DFT results

[LDA on r2SCAN+rVV10 geometries] brookite TiO2(100) (Pbca, free-standing slab, 6 cation layers), clean slab, indexed to a 9.2 × 5.4 × 5.1 Å bulk cell (remark: not checked against measurements; these methods wrongly put other TiO2 phases below rutile): ΔE vs. bulk rutile (P42/mnm) = 319.1 meV per cation, bulk energy of the corresponding polymorph with respect to rutile (P42/mnm) = -31.7 meV per cation